DFT results

1. clean (100) surface of MgO, surface Mg atom (bonded to 5 O, and to Cl of the adsorbate; 0.1 Å above the adsorbate-free surface's top heavy atom) beside the adsorbed product of the step TiCl4 → TiCl3* + Cl*, θ = 0.71 nm⁻²: r2SCAN ΔSCF on r2SCAN+rVV10 geometries (remark: its lab check passed, but had no case like this; the product may have lower forms) magnesium 2p3/2 core-electron binding energy shift (ΔCEBE) from the same level in the substrate 0.80 eV, Mg 2p3/2 initial-state shift vs. the substrate line 0.64 eV, core-hole screening contribution to the Mg 2p3/2 BE shift relative to the substrate signal 0.16 eV
2. amorphous In-Ga-Zn oxide (In:Ga:Zn = 2:3:1), Ga atom (bonded to 5 O at 1.90 to 2.00 Å), defect-free, quenched sample 4: HSE06 on r2SCAN geometries (remark: such values missed their lab check; a learned potential made the glass) C_Q(⁷¹Ga) -16.2 MHz
3. 2H-tungsten disulfide, Cl$_{\mathrm{S}}$ defect, total spin moment of 0 μB in the +1 charge state and 1 μB in the 0 charge state: r2SCAN + one-dimensional multiphonon theory with HSE06 coupling (remark: such values missed their lab check badly, and real capture can be far faster) direct multiphonon hole capture cross-section at room temperature, charge state 0 1.9e-19 cm²
4. H$_{3}$PO$_{4}$-assisted hydrolysis of the Si–O bond in Si(OH)$_{3}$-OTi(OH)$_{3}$ (titanium silicate cluster model) in aqueous solution, 3 additional explicit water molecules, 1 M etchant, associative mechanism: ωB97M-V/SMD//B3LYP-D4 (remark: this method missed its lab check; includes the metal's uptake of water; the metal may hold too few waters; forms with a further bridge, which can be much lower, were left out) electronic energy of the pre-reaction complex with respect to the separated reactants -113.7 kJ mol⁻¹, TS1 electronic energy relative to infinitely separated reactants (Si-O bond forming, 2 H transfers) -37.6 kJ mol⁻¹, ΔE$_{el}$(separated reactants → intermediate adduct) -41.2 kJ mol⁻¹, TS2 electronic energy (Si-O bond breaks, vs. free reactants) -24.8 kJ mol⁻¹, electronic energy of the post-reactive complex measured from the reactants at infinite separation -80.2 kJ mol⁻¹
5. non-crystalline HfO$_{2}$ confined between the (001) faces of two TiN electrodes, Hf atom (bonded to 5 O at 2.01 to 2.43 Å and 2 N at 2.12 to 2.50 Å; bonded to the added N; 2.6 Å into the amorphous HfO2 from the electrode's outer plane) at interstitial N (2.2 Å into the amorphous HfO2 from the electrode's outer plane) in a stack: LAK ΔSCF on r2SCAN geometries (remark: atoms' shifts narrowly missed their lab check; one small model of the interface; the stack has a lower, rebuilt form; includes a wider rearrangement of the stack; without the defect, a final state screened by an electron from the metal, up to 1 eV under the poorly screened one; the frozen core made Hf's shifts 21% too large in test molecules) change in the same atom's Hf 4f binding energy on introducing the defect 0.09 eV
6. (Ta + Li)-doped rutile TiO$_{2}$ (16-f.u. cell, Ti sites substituted with 3 Ta and 1 Li), space group Cm, lowest-energy configuration sampled, fully relaxed at zero pressure, a ≤ b in the parent rutile frame: LDA (remark: not checked against measurements; the rutile cell can't hold a distortion that may lower it) a-axis lattice constant 4.594 Å, length of lattice vector b 4.594 Å, lattice parameter c 2.940 Å, volume per f.u. 31.02 Å³
7. β-Si3N4 (P63/m), P on Si's site next to interstitial O, net spin 1 μB at charge -2 and 0 μB at charge -3, in a metastable form at charge -2: DD-r2SCAN (remark: it has rearranged away from the named sites; one charge is never the lowest (negative U); such values missed their lab check) lattice relaxation energy in charge state -2, starting from the relaxed structure of charge state -3 1.22 eV, dimensionless Huang–Rhys coupling constant S for the defect relaxing in charge state -2 from its charge -3 geometry 21, effective harmonic phonon energy of the q = -2 potential energy curve in the -2/-3 configuration coordinate diagram 53 meV, lattice relaxation energy in charge state -3, starting from the relaxed structure of charge state -2 1.48 eV, dimensionless Huang–Rhys coupling constant S for the defect relaxing in charge state -3 from its charge -2 geometry 24, effective harmonic phonon energy of the q = -3 potential energy curve in the -2/-3 configuration coordinate diagram 57 meV
8. amorphous multicomponent oxide with In, Ga and Zn cations in a mole ratio of 2:1:3, O atom (bonded to 1 In and 3 Zn; 2.68 Å from the defect) at an O vacancy with one H 2.2 Å away (charge -1; as H on metal; the missing O was bonded to 1 Ga and 2 Zn; the metals nearest to the vacant site are In at 1.6 Å, In at 1.8 Å, Ga at 2.5 Å, Zn at 2.6 Å and Zn at 3.2 Å): r2SCAN (remark: not checked against measurements; a learned potential made the glass; the structure isn't a minimum in HSE06; metals trap two of the electrons, and in HSE06 such forms are almost never as stable as charge +1; includes a lasting rearrangement of the glass; without the cell's charged background, about 0.2 eV higher per unit of positive charge; with the core hole its sign may differ) ΔE$_{B}$(O 1s, initial state) with respect to the pristine-film O average 0.06 eV, ΔE$_{B}$(O 1s, initial state) with respect to the same site in the defect-free cell 0.13 eV
9. bare Si0.5Ge0.5(100), with buckled dimers (p(2×2)), C atom (bonded to H, 2 C and O) of intact adsorbed iPrOH, coverage 0.82 per nm²: r2SCAN on r2SCAN+rVV10 geometries (remark: one random arrangement of the alloy; less sure, as electrons probably drifted into a level that the hole pulls down) Bader charge on core-ionised C, counting the hole's positive charge -0.69 e, Bader electron gain ΔN of the adsorbate in response to core ionization (overestimates the transferred charge) 0.25
10. α-cristobalite SiO$_{2}$(101) surface with 4.9 single silanol groups per nm², C atom (in C8H19HfN2; bonded to H, N, C and Hf) of the adsorbed product of the step O-Hf(NEt2)3* → O-Hf(NEt2)(NEtCHMe)* + HNEt2 (earlier: Hf(NEt2)4 binds at O-H and loses NEt2 as HNEt2), θ = 0.61 nm⁻²: PBEsol ΔSCF on r2SCAN+rVV10 geometries (remark: not checked against measurements; the product may have lower forms) core-level C 1s binding-energy shift (relative to C bonded to 2 H, N and C in gaseous Hf(NEt2)4, a mean over 8 such atoms) -1.75 eV
11. amorphous multicomponent oxide with In, Ga and Zn cations in a mole ratio of 4:2:3, H atom (neighbours Zn at 1.68 Å (which has 3 O), Zn at 1.70 Å (3 O); nearest O at 2.69 and 2.73 Å) at an O vacancy holding one H (charge 0; as H on metal; the missing O was bonded to 1 In, 1 Ga and 2 Zn; nearest metals Zn at 1.8 Å, Ga at 1.9 Å, Zn at 2.1 Å, In at 2.6 Å and Zn at 3.3 Å): r2SCAN (remark: not checked against measurements; a learned potential made the glass; it may ionize in a larger cell; this form is never the stable one in HSE06) A$_{iso}$(¹H) 100 MHz, weakest principal hyperfine coupling to the hydrogen-1 nucleus 98.0 MHz, ¹H hyperfine coupling tensor principal component (intermediate in magnitude) 99.0 MHz, ¹H HFCC (largest-magnitude principal component) 104 MHz
12. CCO(ads) → C2(ads) + O(ads) on Rh(111) at a CHC precoverage of 3.0 nm⁻², in-plane cell area 1.01 nm²: r2SCAN+rVV10//rev-vdW-DF2 (remark: the same calculation in rev-vdW-DF2 missed its lab check on clean surfaces' barriers; the slab's lower magnetic state isn't used) activation energy (E$_{a}$) relative to the adsorbed reactant state 2.78 eV, reverse activation barrier from the separately adsorbed products 1.69 eV, ΔE$_{TS}$ relative to the clean surface (gas-phase reference for both) 0.28 eV